Simulation summary

At the GGA-PBE level, ordered In$_{1.25}$Ga$_{0.75}$O$_{3}$ (P1) ((001) in-plane biaxial strain of +1%) (remark: doubtful) shows a harmonic average of the effective mass of holes over crystal directions of 3.175 m_0. According to GGA-PBEsol, monoclinic hafnium oxide (+1% (010) biaxial strain, out-of-plane dimension fixed) has a harmonic average of the effective mass of holes over crystal directions of 2.365 m_0, a strain energy per atom of 2.597 meV per atom and a mean biaxial stress (tension positive) of 4.138 GPa.